DFT results

## low-cristobalite SiO2(101) with 4.9 single silanol groups per square nanometre, reaction La-O-H* + Hf(NMe2)4 → La-O-Hf(NMe2)3* + HNMe2 (next cycle's ligand exchange; following O-H* + LaCp3 → O-La(C5H5)2* + CpH and then O-La(C5H5)2* + H2O → O-La(C5H5)(OH)* + CpH and then O-La(C5H5)(OH)* + H2O → O-La(OH)2* + CpH; the grafted La is bonded to two O and two OH of the surface), surface cell area 1.63 nm²
r2SCAN+rVV10 results
length of the new Hf-O bond in the product: 1.88 Å

## a-WO3 with 4.1 OH/nm² (W native oxide model), reaction Hf(OtBu)4 → Hf(OtBu)3* + OtBu* (Hf(OtBu)4 = tetrakis(tert-butoxo)hafnium), 1.46 nm² surface unit cell
r2SCAN+rVV10 results
remark: one patch of a glass that a learned potential made
length of the new Hf-O bond in the product: 2.01 Å
length of the new O-W bond in the product: 1.85 Å